First-principles data

compound; symmetry; system; theory; remark; result
monoclinic CsRb3Zn2Sn2; Pm, No. 6; aluminum incorporated on the zinc sublattice (AlZn), on 1 of 8 sublattice sites; r2SCAN+D3(BJ)-ATM; doubtful: it includes the strain energy of another functional's geometry; substitution energy 0.49 eV
Ni3N; P6322; neutral N interstitial, 24-atom cell; AM05; -; density of states within about 0.4 eV of the Fermi level 0.606 states/eV per atom
tetragonal MgCoB; P4/nmm, No. 129; neutral missing cobalt atom (VCo), 24-atom simulation cell, with respect to the elemental phases; SevenNet-0 (machine-learned potential); doubtful: it relaxed to a cell whose proportions differ from the given one's by over 8%; defect formation energy 1.82 eV
monoclinic Zn5SSe3Te; Cm, No. 8; -; GGA-PBEsol; -; "calculated widest gap near the Fermi level 0.328 eV; calculated gap between filled and empty levels 0.328 eV"
tetragonal Ga5AlSn; P4/mmm, No. 123; neutral carbon at an interstitial site (C_i), calculated in a cell of 28 atoms; r2SCAN+SOC; -; density of states within about 0.4 eV of the Fermi level 0.393 states/eV per atom
ScSb3Se4Te2; Pm; -; DFT-LDA; -; calculated smallest direct gap 0.590 eV
trigonal Zr2Ti3NbN6; P3m1, No. 156; hafnium incorporated on the zirconium sublattice (HfZr) (site 1 of 2), on 1 of 8 sublattice sites; r2SCAN-L; -; density of states within about 0.4 eV of the Fermi level 0.414 states/eV per atom
Y3PdZn3Si2; P-62m; (10-10) surface, 5.9 Å film; r²SCAN; -; "mean distance to the nearest neighbour 2.704 Å; distance between the film's outermost nuclei 4.860 Å; shortest distance between two atoms 2.569 Å"
cubic silver tetracyanoborate; P-43m, No. 215; lutetium incorporated on the silver sublattice (LuAg), on 1 of 4 sublattice sites; HSE; doubtful: differences from other cells or methods may come from unequal k-meshes, smearings or other settings; largest spin moment on one atom 0.255 μB
monoclinic La2Zr2GeO9; C2/m, No. 12; fluorine incorporated on the oxygen sublattice (FO) (site 7 of 7), on 1 of 18 sublattice sites; HSE; doubtful: it includes the strain energy of another functional's geometry; substitution energy 1.30 eV
tetragonal Ti4O5; I4/m, No. 87; cadmium incorporated on the titanium sublattice (CdTi), on 1 of 16 sublattice sites; AM05; -; density of states within about 0.4 eV of the Fermi level 0.418 states/eV per atom
orthorhombic ReCl2Br2; Immm, No. 71; selenium incorporated on the chlorine sublattice (SeCl), on 1 of 12 sublattice sites; r2SCAN+D3(BJ); -; "lattice constant a 6.686 Å; lattice constant b 8.033 Å; lattice constant c 9.294 Å; mean distance from the doped site to its nearest neighbour 2.252 Å; change in volume per atom 0.227 %"
tetragonal CdZn2STe2; I-4m2, No. 119; (100) surface plane, d_slab = 4.2 Å; HSE; -; ionization energy 5.57 eV
tetragonal Sc3SnO; P4/mbm, No. 127; (100) surface plane, d_slab = 6.2 Å; optB88-vdW; -; calculated band gap 0.00 eV
In2TeS; -; sheet; sX-LDA; doubtful; electron affinity 4.92 eV
monoclinic Sr4GeSeI2; P2/m, No. 10; neutral missing germanium atom (VGe), calculated in a cell of 32 atoms; TM; -; "calculated widest gap near the Fermi level 0.296 eV; calculated gap between filled and empty levels 0.000 eV"
TaNb2MoCo8; P-4m2; Zr substituting for Nb, 1 in 4; r²SCAN; -; substitution energy -0.26 eV
La3IrNi2Zn3; P-62m; -; SevenNet-0 (machine-learned potential); -; lowest optical phonon at the zone centre (negative if imaginary) 60.06 cm⁻¹
SrScSb; P4/nmm; (100) surface, 9.0 Å film; MGGAC; doubtful: so small a gap may close between the k-points; calculated band gap 0.06 eV
Y2FeRu3As2P2; C2; -; mBEEF; doubtful: it includes the strain energy of another functional's geometry; energy of formation -0.90 eV/atom
cubic CoGaGe; F-43m, No. 216; (110) surface plane, d_slab = 11.8 Å; BEEF-vdW; doubtful: it includes the strain energy of another functional's geometry; surface energy 1.09 J/m2
rhombohedral Np2NSb; R-3m, No. 166; -; GGA-PBEsol; -; "density of states within about 0.2 eV of the Fermi level 2.515 states/eV per atom; mean Fermi velocity 1.158 10⁵ m/s; spin polarisation near the Fermi level 75.00 %; shear modulus (Hill average) 18.62 GPa; Young's modulus (Hill average) 52.37 GPa; elastic constant C11 102.2 GPa"
rhombohedral Ti3CrN4; R-3m, No. 166; neutral titanium antisite on the chromium site (TiCr), 32-atom simulation cell, with respect to the elemental phases; SevenNet-0 (machine-learned potential); -; defect formation energy -3.01 eV
hexagonal YNi2Zn3; P6/mmm, No. 191; -; GGA-PBEsol; -; density of states within about 0.4 eV of the Fermi level 0.594 states/eV per atom
hexagonal PtAg5; P-62m, No. 189; (10-10) surface plane, d_slab = 8.5 Å; r²SCAN; -; density of states within about 0.2 eV of the Fermi level 0.288 states/eV per atom
Zn5S4Te; I-4; (100) surface, 13.0 Å film; PBEsol+D3; -; electron affinity 3.77 eV
hexagonal Zr3Mn3Ge2Si; P-62m, No. 189; (10-10) surface plane, d_slab = 17.0 Å; HSEsol; -; calculated band gap 0.00 eV
triclinic AuGaTe3; P-1, No. 2; -; GGA-PBEsol; -; "lattice constant a 6.623 Å; lattice constant b 6.967 Å; lattice constant c 7.080 Å; density 7.479 g/cm³; mean distance to the nearest neighbour 2.641 Å; shortest distance between two atoms 2.614 Å"
monoclinic Ba3MoO6; C2/m, No. 12; -; BEEF-vdW; doubtful: it includes the strain energy of another functional's geometry; energy of formation -2.65 eV/atom
PdCoO2 delafossite; -; hafnium incorporated on the palladium sublattice (HfPd), on 1 of 7 sublattice sites; GGA-PBEsol; -; substitution energy -3.46 eV
Zn3Al; P4/mmm; (110) surface, 7.8 Å film; mBEEF; -; density of states within about 0.2 eV of the Fermi level 0.389 states/eV per atom
rock-salt InAs; Fm-3m; neutral Ag interstitial, 32-atom cell; GGA-PBEsol; doubtful; density of states within about 0.4 eV of the Fermi level 0.488 states/eV per atom